DFT results

NaDyP2S6 in P-1
functional: r2SCAN
hole mass along an axis tilted 5° from [11−1]: 1.1 m_e
hole mass along an axis tilted 15° from [111]: 2.5 m_e
hole mass along an axis tilted 13° from [1−10]: 9.3 m_e

NaTiBr4 in P2/m
functional: r²SCAN+U+rVV10
b-axis hole effective mass: 1.6 m_e

RbTlRhCl6 in P312
functional: r²SCAN+rVV10
in-plane (ab) hole effective mass: 39 m_e

La2TeF4 in R-3m
functional: r2SCAN
in-plane (ab) hole effective mass: 0.65 m_e

AgCrSe2 in P6_3/mmc
functional: r2SCAN
in-plane (ab) hole effective mass: 0.84 m_e
hole effective mass along [001]: 1.3 m_e

Ca4Ti3O10 in I4/mmm
functional: r2SCAN
in-plane (ab) hole effective mass: 2.6 m_e
hole effective mass along [001]: 1.7 m_e

C14H10BrNS in P-1
functional: r²SCAN+rVV10
hole mass along an axis tilted 18° from [1−11]: 1.6 m_e
mh* (18° from b): 2.8 m_e
hole mass along an axis tilted 27° from [10−1]: 11 m_e

K3Pm2DySe6 in C2/m
functional: r²SCAN+rVV10
b-axis hole effective mass: 0.52 m_e
mh* (∥ a): 0.52 m_e
hole effective mass mh* normal to the (001) plane: 2.8 m_e

Sb2OS2 in C2/m
functional: r²SCAN+rVV10
hole effective mass at 3° from the a axis: 0.86 m_e
b-axis hole effective mass: 1.1 m_e
mh at 3° to the (001) plane normal: 3.9 m_e

Cu2MgGeTe4 in I-42m
functional: r²SCAN+rVV10
in-plane (ab) hole effective mass: 0.51 m_e
hole effective mass along [001]: 0.50 m_e

Li4FeO4 in P-1
functional: r²SCAN+U
hole mass along an axis tilted 4° from [011]: 1.9 m_e
hole effective mass mh* at 6° from the (100) normal: 8.1 m_e
hole mass along an axis tilted 26° from [01−1]: 16 m_e

Pt2RhO6 in C2/m
functional: r²SCAN+rVV10
hole mass along an axis tilted 15° from [101]: 0.98 m_e
b-axis hole effective mass: 1.8 m_e
hole mass along an axis tilted 26° from [10−1]: 7.5 m_e

Cu3TiO4 in P2/m
functional: r²SCAN+U
b-axis hole effective mass: 3.5 m_e
hole effective mass mh* at 32° from the (100) normal: 4.1 m_e
mh* (32° from c): 7.2 m_e

Tl5UTe5 in P-1
functional: r²SCAN+rVV10
hole effective mass at 4° from the a axis: 0.31 m_e
hole mass along an axis tilted 13° from [01−1]: 2.2 m_e
hole mass along an axis tilted 11° from [111]: 4.0 m_e

TlBiMnF6 in P-31c
functional: r²SCAN+U
in-plane (ab) hole effective mass: 5.7 m_e
hole effective mass along [001]: 5.1 m_e

In2GeTe in I-42d
functional: r²SCAN+rVV10
in-plane (ab) hole effective mass: 0.34 m_e
hole effective mass along [001]: 0.43 m_e

LaSeCl in Pnma
functional: r²SCAN+rVV10
hole effective mass along [001]: 0.48 m_e
b-axis hole effective mass: 1.4 m_e
mh* (∥ a): 2.6 m_e

Ba3LaRuIrO9 in P63mc
functional: r2SCAN
in-plane (ab) hole effective mass: 3.1 m_e
hole effective mass along [001]: 12 m_e

C6H5NO7PbS in P-1
functional: r²SCAN+rVV10
mh* (20° from c): 0.79 m_e
mh* (26° from b): 6.2 m_e
hole effective mass mh* at 16° from the (100) normal: 7.9 m_e

C9H12F9OP in R3c
functional: r²SCAN+rVV10
hole effective mass along [001]: 1.9 m_e

C10H10FNO3S in P-1
functional: r²SCAN+rVV10
hole mass along an axis tilted 17° from [11−1]: 3.9 m_e
hole mass along an axis tilted 17° from [1−10]: 13 m_e
hole mass along an axis tilted 17° from [101]: 18 m_e

BaAg2CrS4 in I-42m
functional: r2SCAN
in-plane (ab) hole effective mass: 0.61 m_e
hole effective mass along [001]: 2.1 m_e

Pd(AsF6)2 in P-1
functional: r²SCAN+rVV10
hole mass along an axis tilted 8° from [1−10]: 14 m_e

SrCaZnSb2 in Cmc2_1
functional: r²SCAN+rVV10
hole effective mass along [001]: 0.15 m_e
b-axis hole effective mass: 0.79 m_e
mh* (∥ a): 0.80 m_e

Cd2MnI6 in P-31m
functional: r²SCAN+U+rVV10
in-plane (ab) hole effective mass: 1.5 m_e
hole effective mass along [001]: 3.4 m_e

NaLi2BP2O8 in P-1
functional: r2SCAN
hole effective mass at 9° from the a axis: 2.6 m_e
mh at 10° to the (001) plane normal: 5.4 m_e
mh* (4° from b): 16 m_e

K2Na2ThO4 in C2/m
functional: r2SCAN
mh at 10° to the (001) plane normal: 2.7 m_e
b-axis hole effective mass: 34 m_e

Tl3(HSeO4)(SeO4) in Cm
functional: r2SCAN
hole effective mass mh* at 2° from the (100) normal: 2.1 m_e
b-axis hole effective mass: 3.0 m_e
mh* (2° from c): 4.1 m_e

MgAlF5 in P2_12_12_1
functional: r2SCAN
mh* (∥ a): 9.7 m_e
b-axis hole effective mass: 23 m_e
hole effective mass along [001]: 26 m_e

TbDyAg2Te4 in Cmm2
functional: r²SCAN+rVV10
hole effective mass along [001]: 0.36 m_e
mh* (∥ a): 0.50 m_e
b-axis hole effective mass: 0.50 m_e

Ca2InMoO6 in P2_1/c
functional: r²SCAN+U
b-axis hole effective mass: 5.7 m_e
hole mass along an axis tilted 20° from [101]: 9.3 m_e
hole mass along an axis tilted 15° from [10−1]: 20 m_e

AgMgCrF6 in P-31c
functional: r²SCAN+U
in-plane (ab) hole effective mass: 17 m_e
hole effective mass along [001]: 5.8 m_e